Computed values

Crystal & Space group & Case & Theory & Result \\
\hline
CoCu2Ni3Sn2 & Fmmm, #69 & at p = 3 GPa & DFT (r2SCAN) & first-shell Ni bond distance (max.) 2.681 Å; dilatation ΔV/V -1.654 % \\
Ag3CuNi & Cm, #8 & at p = 16 GPa & DFT (r2SCAN) & first-shell Ni bond distance (max.) 2.715 Å; dilatation ΔV/V -9.144 % \\
La2NiZn & Amm2 & +1.5% biaxial strain in the (001) plane & DFT (r2SCAN) & first-shell Ni bond distance (max.) 3.217 Å; strain component in the direction normal to (001) -1.960 % \\
NiV5 & Cmmm, #65 & at p = 3 GPa & DFT (r2SCAN) & first-shell Ni bond distance (max.) 2.983 Å; dilatation ΔV/V -1.426 % \\